[transition-state theory on RPBE with r2SCAN+rVV10's prefactor] isolated Ru(ads) at step B (triangular microfacet) of Au(111) (remark: the same calculation in r2SCAN+rVV10 missed its lab check on barriers; a lower site may have been missed; the adatom is metastable, as it's lower once it enters or rearranges the surface): rate constant k(25 °C) per path for descent of the step by hopping = 1.2e+07 s⁻¹, rate constant k(100 °C) per path for descent of the step by hopping = 1.4e+08 s⁻¹, rate constant k(250 °C) per path for descent of the step by hopping = 2.3e+09 s⁻¹, rate constant k(400 °C) per path for descent of the step by hopping = 1.1e+10 s⁻¹
[PBEsol] dimerized Si(100)-(2×1) slab with one Si–OH and one Si–H bond per dimer (all Si–OH on the same side of the row), band of the Hf-O stretch of O bonded to Hf and Si (mixed with the motion of the slab's own bonds; Si-O stretch of O bonded to Hf and Si; one mode per cell) at the reacting site after the step O-H* + Hf(NEtMe)4 → O-Hf(NEtMe)3* + HNEtMe, in-plane cell area of 1.2 nm² (remark: not checked against measurements; the product may have lower forms; rough, from few k-points): in-plane infrared intensity I_x + I_y per cell = 8.1 km/mol
[collision-limit rate theory on ωB97M-V//ωB97X-D3(BJ)] the gas-phase protolysis Al(NH2)F2 + NH3 → Al(NH2)2F + HF (remark: this method missed its lab check on rates; no saddle was found, and the real rate may be far lower; the pair may be trapped as a complex): decadic logarithm of an upper limit on the reaction rate constant in cm³ per molecule per second at 100 °C in the high-pressure limit = -22.0, decadic logarithm of an upper limit on the reaction rate constant in cm³ per molecule per second at 200 °C in the high-pressure limit = -19.3, decadic logarithm of an upper limit on the reaction rate constant in cm³ per molecule per second at 300 °C in the high-pressure limit = -17.4, decadic logarithm of an upper limit on the reaction rate constant in cm³ per molecule per second at 400 °C in the high-pressure limit = -16.1
[rev-vdW-DF2] the reaction [CH3][N]1[SiH]2[N]([CH3])[C]12[CH3]* → cyclo[C(CH3)N(CH3)SiHN(CH3)]* on Ni(111) (remark: it probably has a faster way to split; further bonds break past the saddle): Si–C distance in the transition state, breaking bond = 2.58 Å, magnitude of the imaginary vibrational wavenumber at the saddle point, slab kept rigid = 126 1/cm, net atomic Bader charges summed over the adsorbate in the transition state = 0.38 e, zero-point energy correction to the forward activation energy = 0.00 eV
[r2SCAN+rVV10] initially bare GaAs(110), after adsorbing 13.3 H per nm², removal of one surface atom as GaH2(g), 1.35 nm² cell (remark: not checked against measurements; a rebuilt layer, which a real surface needn't reach; an upper bound): energy required for removal at the least strongly held site found, any ligands being taken from the surface = 3.95 eV
[r2SCAN] amorphous InGaZnO4 (cooled at 3 K/ps), Ga atom (bonded to 4 O; 3.78 Å from the defect) at interstitial H (charge -1; as H on metal; nearest metals Zn at 1.6 Å, Ga at 1.7 Å, Zn at 3.0 Å, Ga at 3.2 Å and In at 3.3 Å) (remark: such values missed their lab check; a learned potential made the glass; usually not the lowest form at this charge): ⁷¹Ga C_Q = -12.8 MHz, η_Q = 0.68
[r2SCAN+rVV10] low-cristobalite SiO2(101) (single-silanol coverage: 4.9 nm⁻²), band of the antisymmetric Si-C stretch of CH3 bonded to Si (mixed with the rock of CH3 bonded to Si; skeletal bend at Si bonded to two C and two O; one mode per cell) at the reacting site after the step O-H* + SiMe3(OMe) → O-SiMe2(OMe)* + CH4, in-plane cell area of 1.6 nm² (remark: the product may have lower forms): d_avg of the bonds involved in the stretching mode = 1.845 Å, interatomic force constant along the bond axis, from the Cartesian Hessian = 16.2 eV/Å², band composition (share of the assigned motion) = 55 %
[r2SCAN] Ga vacancy near the HfO2/GaAs(110) interface, depth 3.3 Å in GaAs from interface 2, the lower (110) GaAs face in contact with HfO2, bonded to 4 As (remark: one site in one model; a metastable level in HSE06; a broken-symmetry spin state; the same calculation in HSE06 missed its lab check): defect transition level (-1/-2) above E_V of GaAs = 0.14 eV
[harmonic transition-state theory on RPBE//rev-vdW-DF2] reaction MoI* + H* → Mo* + HI* on Si-terminated Mo5Si3(110) (remark: the path's real top is probably higher; only an estimate, as no saddle converged): log10 of the forward reaction rate per site in s⁻¹ at unit coverages and 200 °C = -13.1, log10 of the forward reaction rate per site in s⁻¹ at unit coverages and 300 °C = -8.4, log10 of the forward reaction rate per site in s⁻¹ at unit coverages and 400 °C = -5.0, log10 of the reverse reaction rate per site in s⁻¹ at unit coverages and 300 °C = 13.1
[HSE06 on r2SCAN geometries] amorphous In-Ga-Zn-O (In:Ga:Zn = 2:1:1), Zn atom (bonded to 4 O; 2.91 Å from the defect) at interstitial H (charge -1; as a hydroxyl; nearest metals Ga at 2.4 Å, In at 2.5 Å, Ga at 2.7 Å, Zn at 2.7 Å and In at 2.7 Å) (remark: such values missed their lab check; a learned potential made the glass; metals trap two of the electrons, and in HSE06 such forms are almost never as stable as charge +1; includes a lasting rearrangement of the glass): electric quadrupole interaction constant C_Q(⁶⁷Zn) = 11.3 MHz
[ωB97M-V/SMD//B3LYP-D4] aqueous cleavage of the Ga-O bond of Ga(OH)2(H2O)-OSn(OH)3 (a cluster model of an oxide of In, Ga, Zn or Sn, such as IGZO or ITO) by H2O2 (keeping its O-O bond), 3 additional explicit waters, etchant concentration 1 mol/L, via initial coordination of the entering group to the metal (remark: this method missed its lab check; the change with temperature is unreliable; the metal has fewer neighbors than in many solids, so may react far more easily than its film; the metal may hold too few waters; ωB97M-V's barriers on metals are below measured ones; forms with a further bridge, which can be much lower, were left out): ΔG‡ at 80 °C (maximum rise in G from the reactants or any prior minimum) = 44.9 kJ mol⁻¹, log10 of the reaction rate per bond in 1/s from the Eyring equation at 80 °C with 1 M etchant = 6.2
[r2SCAN+rVV10] one V atom on a free-standing octahedral (1T) TiS2 monolayer missing one S atom from its upper face (remark: this method missed its lab check; a lower state that displaces an atom of the sheet isn't counted): E_b at the lowest-energy site, relative to the free atom (positive = bound) = 4.34 eV, E_f at the lowest-energy site (μ_V = bulk V) = 0.57 eV, relative energy of the deepest site (zero: adatom on pristine sheet) = 0.36 eV
[harmonic transition-state theory on RPBE//rev-vdW-DF2] reaction AlH3(N(CH3)3)* → AlH3* + N(CH3)3* on Al-terminated RuAl(100) precovered with 22.3 Ru per nm², in-plane cell area 1.07 nm² (remark: the layer has a lower arrangement that the search missed; the program warned about an electronic state; the layer is metastable; may be too fast, as any rise to the separated fragments isn't counted): log10 γ at 300 °C, γ = reaction probability per gas-surface collision = 0.0
[transition-state theory on HSE06//r2SCAN+rVV10 with r2SCAN+rVV10's prefactor] a single Au adatom on monolayer 1T-HfS2 (remark: the same calculation in r2SCAN+rVV10 missed its lab check on barriers; the program warned about an electronic state; may depend on the cell and k-mesh; only a scale, as the barrier is under 3 kT): per-path rate constant for hopping in the lowest-barrier direction at 25 °C = 8.9e+11 s⁻¹, per-path rate constant for hopping in the lowest-barrier direction at 100 °C = 1.2e+12 s⁻¹, per-path rate constant for hopping in the lowest-barrier direction at 250 °C = 1.6e+12 s⁻¹, per-path rate constant for hopping in the lowest-barrier direction at 400 °C = 1.9e+12 s⁻¹
[G0W0@ωB97X-D3(BJ)//ωB97X-D3(BJ)] gaseous InH(OMe)2, name: hydridodimethoxoindium (remark: not checked against measurements): vertical ionization energy from occupied level 8 (counted from the HOMO, degenerate levels as one) = 15.1 eV, vertical ionization energy from occupied level 9 (counted from the HOMO, degenerate levels as one) = 15.3 eV, vertical ionization energy from occupied level 10 (counted from the HOMO, degenerate levels as one) = 16.0 eV, vertical ionization energy from occupied level 11 (counted from the HOMO, degenerate levels as one) = 21.5 eV, vertical ionization energy from occupied level 12 (counted from the HOMO, degenerate levels as one) = 25.0 eV, vertical ionization energy from occupied level 13 (counted from the HOMO, degenerate levels as one) = 29.9 eV
[r2SCAN] ScN (Fm-3m), under [111] uniaxial tensile stress: effective elastic modulus of the slowest sound wave at tensile strain ε = 7.5% = 88.0 GPa
[PBEsol on HSE06 geometries] baddeleyite (ZrO2), Cl–Ga defect pair (Cl_O–Ga_Zr), charge -1, spin 1/2, on the O site with 3 Zr at a mean 2.09 Å, about C1 symmetry, nucleus: Zr with 7 O at 2.07 to 2.27 Å, 3.18 Å from the atom with the most spin (remark: hardly checked against measurements for such a metal; this charge is never the stable one; the orbital term is left out, and may be large; the isotropic part lacks core polarization): axial hyperfine parameter b of ⁹¹Zr (defined by A∥ = a + 2b) = -6.48 MHz
[DD-PBE0 on HSE06 geometries] zircon-type HfSiO4, B–H defect pair (B_Si–H_i), charge -1, spin 1/2, about C1 symmetry, nucleus: H with 1 O at 0.97 Å, part of the defect, 2.1 Å from the atom with the most spin (remark: this charge is never the stable one): isotropic component of the ¹H hyperfine tensor = -0.01 MHz, ¹H anisotropic hyperfine constant b (A∥ = a + 2b) = 2.47 MHz, Voronoi spin population of the atom = 0.003 electrons
[r2SCAN] AlSb (F-43m), substitutional Au on the Al site at the Al-core 30° Shockley partial, Burgers vector 1/6⟨112⟩, line along ⟨110⟩, glide plane (111), core structure: glide set, with its core atoms paired along the line, one defect per 17.5 Å of line (remark: this method missed its lab check in Si): defect–dislocation binding energy at midgap E_F, q = 0 at the core and q = -2 in the bulk, positive for attraction = 0.83 eV, defect–dislocation binding energy for q = 0, positive for attraction = 1.37 eV, defect–dislocation binding energy for q = -1, positive for attraction = 0.34 eV, defect–dislocation binding energy for q = -2, positive for attraction = 0.00 eV
[r2SCAN] amorphous Ga-Zn-O with Ga:Zn = 1:2, O atom (bonded to 1 Ga and 3 Zn; 2.59 Å from the defect) at interstitial H (charge +1; as a hydroxyl; nearest metals Zn at 2.3 Å, Zn at 2.4 Å, Ga at 2.6 Å, Zn at 2.7 Å and Zn at 3.1 Å) (remark: not checked against measurements; a learned potential made the glass; includes a lasting rearrangement of the glass; without the cell's charged background, about 0.2 eV higher per unit of positive charge; with the core hole its sign may differ): initial-state O 1s core-level shift (CLS) from the mean O binding energy in the defect-free film = 0.43 eV, O 1s binding energy shift in the initial-state approximation, relative to the same atom without the defect = 0.12 eV
[HISS] wurtzite AlN (P63mc), C on N's site next to a vacancy of Al, net spin 1 μB at charge +3 and 0 μB at charge +2 (remark: it has rearranged away from the named sites; the same atoms are lower as another defect; an unsure charge correction; such values missed their lab check): reorganization energy in charge state +3, from the optimized geometry of charge state +2 = 1.03 eV, Huang–Rhys factor S for relaxation in charge state +3 from the geometry of charge state +2 = 22, accepting-mode phonon energy ħΩ for charge state +3, along the +3/+2 configuration coordinate = 40 meV, reorganization energy in charge state +2, from the optimized geometry of charge state +3 = 1.30 eV, Huang–Rhys factor S for relaxation in charge state +2 from the geometry of charge state +3 = 24, accepting-mode phonon energy ħΩ for charge state +2, along the +3/+2 configuration coordinate = 49 meV
[rev-vdW-DF2] SiH2Cl on Si-terminated NiSi2(111) with a preadsorbed PF3 density of 1.7 × 10¹⁴ cm⁻², in-plane cell area 1.15 nm² (remark: this method missed its lab check on clean surfaces; an adsorbed state may be short-lived): reaction energy to form it from the gases SiH4, HCl and H2 = -1.63 eV, ΔΔE_ads vs. clean surface (positive = weaker binding) = -0.11 eV
[HSE06 on r2SCAN geometries] SiC (F-43m), Mg_Si at the C core of the 90° Shockley partial dislocation, Burgers vector 1/6⟨112⟩, line along ⟨110⟩, glide plane (111), core structure: glide set, with the double-period reconstruction, one defect per 12.3 Å of line (remark: not checked against measurements): bulk defect level (-1/-2) above E_v = 1.29 eV
[LAK on r2SCAN geometries] amorphous In-Ga-O with In:Ga = 2:1, In atom (bonded to 5 O; 3.62 Å from the defect) at an O vacancy holding two H (charge 0; as two H on metals; the missing O was bonded to 2 In and 1 Ga; nearest metals Ga at 1.9 Å, In at 2.0 Å, In at 2.1 Å, In at 3.4 Å and In at 3.8 Å) (remark: such values missed their lab check, which had only other elements; a learned potential made the glass; the structure isn't a minimum in HSE06; includes a lasting rearrangement of the glass): ¹¹⁵In NMR quadrupolar coupling parameter C_Q = 277 MHz
[rev-vdW-DF2] unmodified iridium (111), ordered monolayer of the phosphonic acid C18H39O3P (R-PO(OH)2 → RPO3* + H2, R = octadecyl), packing density 5.24 molecules/nm², 1 per supercell (remark: this kind of calculation missed its lab check; such tilts were far too large): tail tilt angle θ from the surface normal = 16 °
[HISS] near-interface V_C at SiO2/4H-SiC(1-100), distance to interface 1: 3.7 Å, within 4H-SiC, site coordination: 4 Si (remark: one site in one model; the same calculation in HSE06 missed its lab check): U_eff = E(q+1) + E(q−1) − 2E(q) at q = +1 = 0.36 eV, U_eff = E(q+1) + E(q−1) − 2E(q) at q = 0 = 1.12 eV, U_eff = E(q+1) + E(q−1) − 2E(q) at q = -1 = 0.04 eV
[rev-vdW-DF2//r2SCAN+rVV10] initially bare rutile GeO2(110), after replacing 5.6 O per nm² by S, surface area of 1.07 nm² per cell (remark: a rebuilt layer, which a real surface needn't reach; sensitive to the slab's thickness): modification-induced vacuum level shift, measured against the potential deep inside the slab = -0.26 eV
[harmonic transition-state theory on rev-vdW-DF2] surface reaction CH3C(CH2)OH* → CH3C(CH)OH* + H* over η2-CuAl(001) (Al/Cu termination, b < c < a setting) (remark: this method missed its lab check on barriers): log10 of the rate constant of the forward reaction in s⁻¹ at 200 °C = -0.9, log10 of the rate constant of the forward reaction in s⁻¹ at 300 °C = 1.7, log10 of the rate constant of the forward reaction in s⁻¹ at 400 °C = 3.6, log10 of the reverse reaction rate per site in s⁻¹ at unit coverages and 300 °C = 5.0, log10 γ at 300 °C, γ = reaction probability per gas-surface collision = -1.7
[HSE06] complex of one oxygen vacancy and 2 fluorine atoms near the a-ZrO2/a-Al2O3 interface, depth in a-Al2O3 = 0.1 Å, relative to interface 1 (remark: one site in one model; its depth differs with its charge): total spin magnetic moment (q = +2) = 0.00 μ_B
[r2SCAN ΔSCF on r2SCAN+rVV10 geometries] Mo(110) with half a monolayer of O adsorbed at three-fold hollows in a (2×1) pattern, N atom (in C2H6N; bonded to 2 C, and to 2 Mo of the surface) of reacted Ta(NMe2)5 (split into C8H24N4Ta (on Mo and O) and C2H6N (on Mo)), surface coverage 0.89 nm⁻² (remark: not checked against measurements; other products may be lower): core-level N 1s binding-energy shift (relative to N bonded to 2 C and Ta in gaseous Ta(NMe2)5, a mean over 5 such atoms, after adding the adsorbate-free surface's work function) = 0.55 eV, initial-state part of the N 1s shift (relative to N bonded to 2 C and Ta in gaseous Ta(NMe2)5, a mean over 5 such atoms, after adding the adsorbate-free surface's work function) = 2.72 eV, final-state (screening) part of the N 1s shift (relative to N bonded to 2 C and Ta in gaseous Ta(NMe2)5, a mean over 5 such atoms, after adding the adsorbate-free surface's work function) = -2.17 eV
[r2SCAN] GaN (P63mc) with Al on 6.25% of the Ga sites (2.7×10²¹ cm⁻³), periodic array of neutral dopants, at the undoped r2SCAN lattice, no spin-orbit coupling (remark: the same calculation in HSE06 missed its lab check): computed bandgap shift upon doping, measured between the host-like band edges = 0.098 eV
[r2SCAN+rVV10] hydroxylated wurtzite ZnO(0001), with 5.6 bridging OH per nm², Cl atom (in AlCl2; bonded to Al) of reacted AlCl3 (split into AlCl2 (on O and Zn) and Cl (on Zn)), coverage 0.92 per nm² (remark: the slab has an unscreened polarization field; other products may be lower): bonded Cl–Al distance = 2.10 Å, height h above the top non-H atom of the adsorbate-free slab = 3.5 Å